Calculated properties

Calculations on a rearranged form of fluorinated α-Al2O3(1-102), with terminal F and bridging F, after replacing 2.5 O per nm² by 2 F each (periodic surface cell, 1.22 nm² in area) with r²SCAN+rVV10 (remark: a rebuilt layer, which a real surface needn't reach; from a provisional projection) yield a mean ICOHP of the intact back bonds to F, O before the modification (surface Al bonded to 1 F of the added atoms) of -5.42 eV and a mean ICOHP of the intact back bonds to F, O after the modification (surface Al bonded to 1 F of the added atoms) of -4.96 eV.